Calculated properties

## ytterbium manganese sulfide Yb₂MnS₄ (I4₁/amd)
SCAN+rVV10 results
remark: 4f moments left out
near-Fermi-level density of states (DOS, window half-width ≈ 0.4 eV): 0.001 states/eV per atom
maximum local spin moment: 4.368 μB